Computed values

formula & space group & lab value & method & result \\
\hline
Cs2AuSbI6 & P4/mmm & - & DFT-PBEsol & a-axis lattice constant 5.891 Å; unit-cell edge length c 11.83 Å; ρ 5.443 g/cm^3; nearest-neighbor distance averaged over all atoms 3.141 Å \\
F2 Ge1 & Pnma, no. 62 & F2 Ge1 (orthorhombic, P212121): density 3.64 g/cm³ (298 K) & PBE+D3(BJ) & a-axis lattice constant 8.434 Å; b 5.338 Å; unit-cell edge length c 4.375 Å; ρ 3.731 g/cm^3; nearest-neighbor distance averaged over all atoms 1.901 Å; shortest Ge nearest-neighbour distance 1.855 Å \\